[HSE06] Zn2Mg2SeTe3 [R3m], +1% uniaxial strain along [11-20]: lowest optical-branch frequency at the BZ center (negative for an imaginary mode) = 32.39 cm⁻¹